Computed values

Cs2US4 (I4/mmm) was studied in r2SCAN+rVV10, where its E above hull equals 0.0 meV per atom, its E_coh equals 4.37 eV per atom, its volumetric mass density equals 4.54 g/cm3 and its ΔEf with SOC equals -1.549 eV per atom. monoclinic Rb₂MnCr₂Se₆ (C2/m, monoclinic) was studied in r2SCAN+rVV10, where its E above hull equals 6 meV per atom, its E_coh equals 3.64 eV per atom and its volumetric mass density equals 4.73 g/cm3.